First-principles data

[TM] GdFe2Si2 (space group I4/mmm, tetragonal): magnetization M = 1.4 Bohr magnetons per atom